compound	case	functional	remark	log10 of the reaction probability per collision from the gas (300 °C, if the layer doesn't block it)
the reaction MoBr4* → MoBr3* + Br* on Mo(110) precovered with 5.3 Br per nm²	1.12 nm² cell	harmonic transition-state theory on RPBE//rev-vdW-DF2	the barrier may be too high, as the path starts above the reactants' lowest state; no saddle, and the path may rise further	-5.6